orthorhombic Ba3SrH4N4 (Imm2)
functional: PBEsol
formation energy: -0.70 eV/atom

monoclinic YInGe2O7 (C2)
functional: r2SCAN
calculated smallest direct gap: 3.647 eV

tetragonal BaMgAsBr (P4/nmm), biaxial ε_∥ = +1%, (110) plane
functional: r2SCAN
lattice constant a: 4.781 Å
lattice constant c: 10.48 Å
density: 4.386 g/cm³
mean distance to the nearest neighbour: 2.975 Å
shortest distance from Br to its first shell of neighbours: 3.202 Å
longest distance from Br to its first shell of neighbours: 3.406 Å

rhombohedral SrCaSbI (R3m)
functional: PBEsol
remark: without LO-TO splitting
highest zone-center phonon frequency: 178 cm-1

PbCd4Te2Se3 (Cm)
functional: HSE06
calculated band gap: 1.95 eV

Li5H4F (C2/m)
functional: HSE06
remark: without LO-TO splitting
highest zone-center phonon frequency: 1094 cm-1

rhombohedral InGa4P2Sb3 (R3m)
functional: PBEsol
remark: without LO-TO splitting
highest zone-center phonon frequency: 347 cm-1

orthorhombic In4P3As (Pmm2)
functional: HSE06
calculated smallest direct gap: 1.107 eV

tetragonal Hf3Se2 (I4/mmm)
functional: vdW-DF2
bulk modulus: 47 GPa

trigonal In6AsSb5 (P3m1)
functional: PET-OMAD-S (machine-learned potential)
remark: without LO-TO splitting
highest zone-center phonon frequency: 204 cm-1

CoNi (Pm-3m)
functional: r2SCAN
density: 8.915 g/cm³
mean distance to the nearest neighbour: 2.423 Å
lattice constant a: 2.798 Å
mean distance from the Ni site to its 8 nearest neighbours: 2.423 Å

rhombohedral CuSc2O (R3m), biaxial ε_∥ = +1.5%, (0001) plane
functional: SevenNet-0 (machine-learned potential)
lowest optical phonon at the zone centre (negative if imaginary): 130.9 cm⁻¹

cubic LaZn4Pd (F-43m)
functional: TM
calculated band gap: 0.00 eV

orthorhombic Cd4STe3 (Amm2)
functional: GW (G0W0@r2SCAN)
calculated smallest direct gap: 1.123 eV

tetragonal Mn2AlGe (I4mm), same cell size and shape as Mn2GaGe
functional: PBEsol
density of states within about 0.2 eV of the Fermi level: 0.623 states/eV per atom
mean Fermi velocity: 2.072 10⁵ m/s

BeAg2SnS4 (I-42m)
functional: PET-OMat-S (machine-learned potential)
shear modulus (Hill average): 23.66 GPa
Young's modulus (Hill average): 62.65 GPa
elastic constant C11: 74.42 GPa
elastic constant C12: 50.70 GPa
elastic constant C13: 48.37 GPa
elastic constant C33: 92.01 GPa

orthorhombic Mo2SiP (Pmn21)
functional: r2SCAN
density of states within about 0.2 eV of the Fermi level: 0.542 states/eV per atom

rhombohedral Rb2AuF (R-3m)
functional: DD-RSH-CAM
calculated smallest direct gap: 4.045 eV

rock-salt CdS (Fm-3m), under uniaxial strain of -0.5% in the [111] direction
functional: PBEsol+D3
remark: doubtful: the gap is so narrow that the bands may be crossed or inverted
calculated band gap: 0.11 eV
experiment: unstrained CdS (wurtzite, P63mc): band gap 2.42 eV (at Γ)

rhombohedral Na3Ag3As2 (R-3m)
functional: r2SCAN
hole mass (harmonic mean over directions): 0.295 m_e
highest zone-centre vibration of the computed cell: 256.3 cm⁻¹

tetragonal YScIn2N4 (P4mm), uniaxial ε_[001] = -3%, ε_⊥ = 0
functional: r2SCAN
mean distance to the nearest neighbour: 2.209 Å
shortest distance from N to its first shell of neighbours: 2.171 Å
longest distance from N to its first shell of neighbours: 2.368 Å

rhombohedral LuHCl (R-3m)
functional: PET-MAD-S 1.6 (machine-learned potential)
remark: doubtful: it includes the strain energy of another functional's geometry
formation energy: -1.49 eV/atom

rhombohedral CdMg3STe3 (R3m)
functional: PET-MAD-S 1.6 (machine-learned potential)
lowest optical phonon at the zone centre (negative if imaginary): 51.37 cm⁻¹

HfTiCSb (P63mc)
functional: r2SCAN
formation energy: -0.82 eV/atom